Simulation summary

Q: What does r²SCAN give for an H atom (of a hydroxyl; nearest O at 0.965 and 2.54 Å; its O has In at 2.19 Å (which has 6 O), In at 2.20 Å (6 O)) at interstitial H (charge +1; as a hydroxyl; nearest metals In at 2.7 Å, In at 2.7 Å, Ga at 2.9 Å, In at 3.6 Å and Ga at 4.0 Å) in amorphous InGaZnO4 of low density (5.53 g/cm³) (remark: such values missed their lab check, which had only other elements; a learned potential made the glass)?
A: The ²H NMR quadrupolar coupling parameter C_Q is 0.307 MHz and the quadrupolar asymmetry is 0.04.